Calculated properties

Calculations on monoclinic Ba4 Ge1 I4 (C2/m, #12) with hybrid DFT (HSE06) yield a calculated least direct gap of 0.79 eV, a calculated band gap with spin-orbit coupling of 0.75 eV and a calculated least direct gap with spin-orbit coupling of 0.79 eV. With r2SCAN+rVV10, we obtain for rhombohedral ordered K0.625Na0.375Br (R-3m, #166) a calculated band gap of 4.92 eV. With r2SCAN+rVV10, we obtain for rhombohedral C12H30IN6NaO6 (R-3, #148) an electron mass (in the ab plane) of 0.59 m_e and an electron mass (along c) of 0.86 m_e. With DFT (r2SCAN), we obtain for hexagonal Cu1 Zn1 Zr1 (P63/mmc, #194) a field gradient Vzz (Zr) of 4.02 ×10²¹ V/m², a field gradient's asymmetry (Zr) of 0.00, a quadrupole coupling size (Zr) of 17.1 MHz, a highest NQR line (Zr) of 5.13 MHz, a field gradient Vzz (Cu) of 4.50 ×10²¹ V/m² and a field gradient's asymmetry (Cu) of 0.00.